crystal  system  method  remark  log10[k(250 °C)/s⁻¹] for the adsorbed precursor state reacting
model SiOCH: methylated a-SiO₂, 2.8 Si-CH₃ nm⁻², 1.4 OH nm⁻²  reaction [C4H10O3P]* + Ru(tmm)(CO)3 → [C4H10O3P]Ru(tmm)(CO)2* + CO (Ru(tmm)(CO)3 = tricarbonyl(trimethylenemethane)ruthenium) at a full inhibitor layer of butylphosphonic acid (bound by BuPO3H2 + OH* → PC4H10O3* + H2O; 0.7 per nm²), 1.45 nm² cell, gas at 10 Pa  transition-state theory on optB88-vdW//r2SCAN+rVV10  not checked against measurements; an unconfirmed saddle; one patch of a glass that a learned potential made; the slab may have a lower form; with estimated vibrations  -4.8